First-principles data

The (101) surface of Ti3Cu2 (space group I4/mmm, tetragonal) (film 12.0 angstroms in thickness) was studied in GGA-PBEsol, where its surface energy per unit area equals 2.35 J m-2. The (110) surface of B2 LuCd (film 10.2 angstroms in thickness) was studied in r2SCAN+SOC, where its surface energy per unit area equals 1.18 J m-2. The (11-20) surface of KRhSe2 (space group R-3m) (9.6 Å film) was studied in rev-vdW-DF2 (remark: doubtful: it includes the strain energy of another functional's geometry), where its surface energy per unit area equals 0.80 J m-2. The (001) surface of BiAlO3 (space group Pcca) (4.9 Å film) was studied in SOGGA (remark: doubtful: it includes the strain energy of another functional's geometry), where its surface energy per unit area equals 0.97 J m-2. Within r²SCAN, the (110) surface of Zr4TiC5 (space group I4/mmm, tetragonal) (film 9.2 angstroms in thickness) is found to have a surface energy per unit area of 1.64 J m-2. The (110) surface of TiRu5Al4 (space group P4/mmm) (8.5 Å film) was studied in PET-OMAD-S (machine-learned potential), where its surface energy per unit area equals 2.42 J m-2. The (101) surface of La2Ni2Ag (space group P4/mbm, tetragonal) (film 11.8 angstroms in thickness) was studied in HSE06 (remark: doubtful: it includes the strain energy of another functional's geometry), where its surface energy per unit area equals 1.08 J m-2. The (110) surface of Sr4CaO5 (space group I4/m, tetragonal) (film 16.9 angstroms in thickness) was studied in vdW-DF (remark: doubtful: it includes the strain energy of another functional's geometry), where its surface energy per unit area equals 1.10 J m-2. Within PET-OMat-S (machine-learned potential), the (10-10) surface of Nb2RuCo3 (space group P63/mmc) (12.4 Å film) is found to have a surface energy per unit area of 2.44 J m-2. The (001) surface of Zr2AuC (space group Cmcm) (9.3 Å film) was studied in r2SCAN+SOC (remark: doubtful: it includes the strain energy of another functional's geometry), where its surface energy per unit area equals 1.71 J m-2. The (11-20) surface of Na4CdAs2 (space group R-3m, rhombohedral) (film 5.1 angstroms in thickness) was studied in HISS (remark: doubtful: it includes the strain energy of another functional's geometry), where its surface energy per unit area equals 0.32 J m-2. The (001) surface of KSbF6 (space group Fm-3m, cubic) (film 9.0 angstroms in thickness) was studied in GGA-PBEsol, where its surface energy per unit area equals 0.07 J m-2. Within AM05, the (110) surface of Co2NiAg (space group P4mm, tetragonal) (film 7.3 angstroms in thickness) (remark: doubtful: it includes the strain energy of another functional's geometry) is found to have a surface energy per unit area of 2.14 J m-2. The (111) surface of Rh6Al2B (space group Fm-3m) (18.0 Å film) was studied in SCAN+rVV10 (remark: doubtful: it includes the strain energy of another functional's geometry), where its surface energy per unit area equals 2.27 J m-2. The (010) surface of V5Ru6Si (space group Cmmm, orthorhombic) (film 19.0 angstroms in thickness) was studied in r²SCAN, where its surface energy per unit area equals 2.72 J m-2. The (11-20) surface of RaWF6 (space group R-3m) (3.8 Å film) was studied in HSE06 (remark: doubtful: it includes the strain energy of another functional's geometry), where its surface energy per unit area equals 0.23 J m-2. The (100) surface of SrSnS2 (space group Pmn21) (4.1 Å film) was studied in SevenNet-l3i5 (machine-learned potential), where its surface energy per unit area equals 0.37 J m-2. The (100) surface of Fe5Co3 (space group I4/mmm) (5.9 Å film) was studied in r²SCAN, where its surface energy per unit area equals 2.70 J m-2. The (0001) surface of Pt2Au (space group P-3m1, trigonal) (film 13.9 angstroms in thickness) was studied in SG4, where its surface energy per unit area equals 1.70 J m-2. Within r²SCAN, the (10-11) surface of D019 WIr3 (film 12.9 angstroms in thickness) is found to have a surface energy per unit area of 3.46 J m-2. Within optB88-vdW, the (010) surface of Y7Pt2Se2 (space group Imm2) (15.1 Å film) (remark: doubtful: it includes the strain energy of another functional's geometry) is found to have a surface energy per unit area of 1.56 J m-2. Within MACE-MPA-0 (machine-learned potential), the (101) surface of Ta5W4Pt (space group P4/mmm, tetragonal) (film 12.7 angstroms in thickness) is found to have a surface energy per unit area of 3.22 J m-2. Within LDA, the (001) surface of SrP2 (space group P21/c) (11.9 Å film) (remark: doubtful: it includes the strain energy of another functional's geometry) is found to have a surface energy per unit area of 0.82 J m-2. The (11-20) surface of TiCu2Al4 (space group R3m, rhombohedral) (film 4.2 angstroms in thickness) was studied in SG4 (remark: doubtful: it includes the strain energy of another functional's geometry), where its surface energy per unit area equals 1.52 J m-2.